Calculated properties

formula	space group	method	volume, as a learned potential alone relaxes it [Å³ per atom]	formation energy, as a learned potential alone relaxes it [eV per atom]	energy above rivals, as a learned potential alone relaxes it [meV per atom]
La2YNiO6	P-1	the learned potential PET-OMATPES, at its own relaxed structure and not DFT's	14.49	-3.042	103
ScTi4S4	Cm	a learned potential, which relaxed it where DFT didn't	17.13	-1.409	162
KLaRe2O6	Pmma	a learned potential, which relaxed it where DFT didn't	12.32	-2.149	119
LuNi8BeSi4	I4/mcm	a learned potential, which relaxed it where DFT didn't	11.69	-0.591	54
WCCl	Pmmn	the learned potential PET-MAD, at its own relaxed structure and not DFT's	17.42	-0.195	336
W5Re3	P-4m2	the learned potential PET-MAD, at its own relaxed structure and not DFT's	15.58	0.010	17
Pd3Pb2Te2	R-3m	a learned potential, which relaxed it where DFT didn't	22.33	-0.380	-9
ZrPt2Cu	P63/mmc	a learned potential, which relaxed it where DFT didn't	16.42	-0.737	121
K2PdAs2	Cmcm	the learned potential PET-MAD, at its own relaxed structure and not DFT's	26.76	-0.482	147
KRh2Cd2Sn2	P-4m2	the learned potential PET-MAD, at its own relaxed structure and not DFT's	25.24	-0.222	137
Cs2SmCuSe3	C2/m	the learned potential PET-OMat, at its own relaxed structure and not DFT's	32.85	-1.243	66
LiLuVO4	I212121	a learned potential, which relaxed it where DFT didn't	10.11	-2.987	102
Lu3Pt4Al7	Immm	a learned potential, which relaxed it where DFT didn't	17.60	-0.996	54
CsFeSn2O6	Pm	a learned potential, which relaxed it where DFT didn't	17.90	-1.862	61
BaCdAu2C6N6	P1	a learned potential, which relaxed it where DFT didn't	19.64	0.081	342
Th3Al5	P-62m	the learned potential PET-MAD, at its own relaxed structure and not DFT's	23.98	-0.396	46
CuV2O6	I4122	the learned potential PET-OMATPES, at its own relaxed structure and not DFT's	33.73	-1.960	103
NiPtO6H6	P1	a learned potential, which relaxed it where DFT didn't	7.27	-1.045	-13
Cr2OCl4	C2/m	the learned potential PET-OMATPES, at its own relaxed structure and not DFT's	20.67	-1.592	191
K6C2O7	R-3	the learned potential PET-MAD, at its own relaxed structure and not DFT's	17.69	-1.729	46
Li3SbS4	Cc	a learned potential, which relaxed it where DFT didn't	20.79	-0.964	59
O1-CoO2	P-3m1	the learned potential PET-OMATPES, at its own relaxed structure and not DFT's	9.82	-0.950	128
Ti2Te2Se	R-3m	the learned potential PET-MAD, at its own relaxed structure and not DFT's	24.08	-0.977	63
Nb3SiO5	C2/m	the learned potential PET-MAD, at its own relaxed structure and not DFT's	12.06	-2.344	140
Lu3InSe6	P21/m	a learned potential, which relaxed it where DFT didn't	24.61	-1.708	59
LuB2C4	Pbam	a learned potential, which relaxed it where DFT didn't	9.64	-0.187	191
BaGe2	Amm2	a learned potential, which relaxed it where DFT didn't	29.84	-0.464	119
WRe2O6	P21/c	the learned potential PET-MAD, at its own relaxed structure and not DFT's	10.62	-1.735	110
Lu5IrSn4	P4/mcc	a learned potential, which relaxed it where DFT didn't	24.67	-0.648	169
NaO4H7	Cm	a learned potential, which relaxed it where DFT didn't	7.63	-1.214	27
NiSiP	P213	the learned potential PET-OMATPES, at its own relaxed structure and not DFT's	13.88	-0.124	271
KFeGe2O6	Cm	a learned potential, which relaxed it where DFT didn't	12.76	-1.913	84